When AgIO4 (I41/a) is calculated with r²SCAN, the single-crystal elastic constant C16 is -2.7 GPa. When Y3NiGa3Sn2 (P-62m) is calculated with r²SCAN, the single-crystal elastic constant C11 is 100 GPa, the single-crystal elastic constant C12 is 58.8 GPa, the single-crystal elastic constant C13 is 48.6 GPa, the single-crystal elastic constant C33 is 151 GPa and the single-crystal elastic constant C44 is 59.2 GPa. We ran r²SCAN on BiPdSnO6 (P-31c) and found that its single-crystal elastic constant C11 is 272 GPa, its single-crystal elastic constant C12 is 122 GPa, its single-crystal elastic constant C13 is 110 GPa, its single-crystal elastic constant C33 is 162 GPa, its single-crystal elastic constant C44 is 87.6 GPa and its single-crystal elastic constant C15 is 8.0 GPa. We ran r²SCAN on Ca2Pd2Sb (C2/c) and found that its single-crystal elastic constant C11 is 109 GPa, its single-crystal elastic constant C12 is 54.3 GPa, its single-crystal elastic constant C13 is 52.5 GPa, its single-crystal elastic constant C22 is 94.6 GPa, its single-crystal elastic constant C23 is 58.9 GPa and its single-crystal elastic constant C33 is 96.9 GPa. We ran r²SCAN on ErOsB4 (Pbam) and found that its single-crystal elastic constant C11 is 527 GPa, its single-crystal elastic constant C12 is 119 GPa, its single-crystal elastic constant C13 is 121 GPa, its single-crystal elastic constant C22 is 526 GPa, its single-crystal elastic constant C23 is 122 GPa and its single-crystal elastic constant C33 is 482 GPa. When LaMgON (Pca2_1) is calculated with r²SCAN, the single-crystal elastic constant C11 is 105 GPa, the single-crystal elastic constant C12 is 85.6 GPa, the single-crystal elastic constant C13 is 66.7 GPa, the single-crystal elastic constant C22 is 159 GPa, the single-crystal elastic constant C23 is 96.9 GPa and the single-crystal elastic constant C33 is 174 GPa. When Zr3SnC (Cmcm) is calculated with r²SCAN, the single-crystal elastic constant C44 is 88.3 GPa, the single-crystal elastic constant C55 is 99.2 GPa and the single-crystal elastic constant C66 is 103 GPa. We ran r²SCAN on Ag3CuO2 (R-3m) and found that its single-crystal elastic constant C11 is 99.6 GPa, its single-crystal elastic constant C12 is 99.6 GPa, its single-crystal elastic constant C13 is 77.2 GPa, its single-crystal elastic constant C33 is 82.4 GPa, its single-crystal elastic constant C44 is 5.8 GPa and its single-crystal elastic constant C14 is -1.4 GPa.